First-principles data

Crystal	Space group	System	Theory	Result	measured
Ba8Rh7	Pm-3m	-	DFT-r2SCAN	ρ_calc 7.14 g/cm^3; cohesive energy (E_coh) 3.60 eV/atom; total DOS at the Fermi energy 0.704 per eV per atom	-
Pb2HfO4	Aea2	-	r2SCAN+rVV10	ρ_calc 9.99 g/cm^3; E_hull (compound itself excluded from the hull) 94 meV per atom; cohesive energy (E_coh) 5.76 eV/atom	-
GdScN₂	R-3m	-	DFT-PBE	ρ_calc 7.11 g/cm^3; E_hull (compound itself excluded from the hull) 73 meV per atom; cohesive energy (E_coh) 6.25 eV/atom; total DOS at the Fermi energy 0.03 per eV per atom	-
HfHg₃	Pm-3m	-	DFT-r2SCAN	ρ_calc 15.39 g/cm^3; E_hull (compound itself excluded from the hull) 91 meV per atom; cohesive energy (E_coh) 1.91 eV/atom; total DOS at the Fermi energy 0.70 per eV per atom	-
Mn₄H₉	R-3m	-	DFT-r2SCAN	ρ_calc 4.67 g/cm^3; cohesive energy (E_coh) 2.53 eV/atom; total DOS at the Fermi energy 0.109 per eV per atom	-
BaCaBi	P63/mmc	-	DFT-r2SCAN	ρ_calc 5.92 g/cm^3; E_hull (compound itself excluded from the hull) 218 meV per atom; cohesive energy (E_coh) 2.96 eV/atom; total DOS at the Fermi energy 0.69 per eV per atom	-
KMnO₂	C2/m	-	r2SCAN+U+rVV10	ρ_calc 4.09 g/cm^3; E_hull (compound itself excluded from the hull) 6 meV per atom	-
ThSn	Cmcm	no spin	DFT-r2SCAN	ρ_calc 9.60 g/cm^3; cohesive energy (E_coh) 5.23 eV/atom; total DOS at the Fermi energy 0.525 per eV per atom	-
pyrite-type PdSb₂	-	-	r2SCAN+rVV10	ρ_calc 8.48 g/cm^3; E_hull (compound itself excluded from the hull) -55 meV per atom; cohesive energy (E_coh) 3.70 eV/atom; total DOS at the Fermi energy 0.29 per eV per atom	density = 8.625 g/cm³ (pyrite, 298 K)
Gd₂Au₂Cd	P4/mbm	-	DFT-r2SCAN	ρ_calc 11.37 g/cm^3; E_hull (compound itself excluded from the hull) 2 meV per atom; cohesive energy (E_coh) 3.96 eV/atom; total DOS at the Fermi energy 0.66 per eV per atom	-
CoS	P42/mnm	-	DFT-r2SCAN	ρ_calc 4.08 g/cm^3; E_hull (compound itself excluded from the hull) 28 meV per atom; cohesive energy (E_coh) 4.29 eV/atom	CoS (P63/mmc): cohesive energy = 4.1 eV per atom; CoS (phase not stated): density = 5.45 g/cm³ (described as amorphous powder)
TiPtAl	P63/mmc	-	DFT-r2SCAN	ρ_calc 9.75 g/cm^3; E_hull (compound itself excluded from the hull) 9 meV per atom; cohesive energy (E_coh) 5.64 eV/atom; total DOS at the Fermi energy 0.51 per eV per atom	-